formula & case & theory & remark & result \\
\hline
orthorhombic Hf0.5Zr0.5O2(100) on amorphous SiO2 & O vacancy with added 2 F (charge 0; at the interface; nearest its centre are F at 1.0 Å, Hf at 1.6 Å and F at 1.7 Å) in a stack & PBEsol on HSE06 geometries & atoms' shifts narrowly missed their lab check; one small model of the interface; the alloy is an ordered stand-in & Hf 4f ΔBE due to the defect (initial state, single atom, r = 1.6 Å from the defect centre) -0.25 eV; O 1s ΔBE due to the defect (initial state, single atom, r = 2.4 Å from the defect centre) -0.20 eV; O 1s ΔBE due to the defect (initial state, single atom, r = 2.5 Å from the defect centre) -0.02 eV; initial-state O 1s core-level shift (CLS) in binding energy due to the defect for a single atom at 2.7 Å from its centre (lower in value of 2 inequivalent sites there) 0.04 eV; defect-induced O 1s XPS binding energy shift in the initial-state approximation for the one atom of the higher-valued of 2 types located 2.7 Å from the center of the defect 0.23 eV; Si 2p ΔBE due to the defect (initial state, single atom, r = 2.7 Å from the defect centre) 0.19 eV \\
a-HfO2 on a-InGaZnO4 & O vacancy (charge +2; 3.3 Å into the amorphous HfO2 from the interface; nearest its centre are O at 2.2 Å, O at 2.3 Å and O at 2.4 Å) in a stack & PBEsol on HSE06 geometries & atoms' shifts narrowly missed their lab check; one small model of the interface & Hf 4f ΔBE due to the defect (initial state, single atom, r = 2.6 Å from the defect centre) 0.21 eV; O 1s ΔBE due to the defect (initial state, single atom, r = 2.6 Å from the defect centre) 0.41 eV; O 1s ΔBE due to the defect (initial state, single atom, r = 2.7 Å from the defect centre) 0.38 eV; initial-state contribution to the defect-induced O 1s binding-energy shift ΔE_B, averaged over 2 atoms at a distance of 3.1 Å from the defect center 0.33 eV; initial-state O 1s core-level shift (CLS) in binding energy due to the defect for a single atom at 3.2 Å from its centre (lower in value of 2 inequivalent sites there) 0.24 eV; defect-induced O 1s XPS binding energy shift in the initial-state approximation for the one atom of the higher-valued of 2 types located 3.2 Å from the center of the defect 0.41 eV \\
a-HfO2 on a-Al2O3 & O vacancy (charge 0; 0.5 Å into the amorphous HfO2 from the interface; nearest its centre are Hf at 1.8 Å, Al at 1.8 Å and O at 2.2 Å) in a stack & PBEsol on HSE06 geometries & atoms' shifts narrowly missed their lab check; one small model of the interface & Hf 4f ΔBE due to the defect (initial state, single atom, r = 2.5 Å from the defect centre) -0.08 eV; O 1s ΔBE due to the defect (initial state, single atom, r = 2.6 Å from the defect centre) 0.16 eV; O 1s ΔBE due to the defect (initial state, single atom, r = 2.7 Å from the defect centre) -0.47 eV; O 1s ΔBE due to the defect (initial state, single atom, r = 2.8 Å from the defect centre) -0.08 eV; O 1s ΔBE due to the defect (initial state, single atom, r = 2.9 Å from the defect centre) 0.13 eV; O 1s ΔBE due to the defect (initial state, single atom, r = 3.0 Å from the defect centre) 0.17 eV \\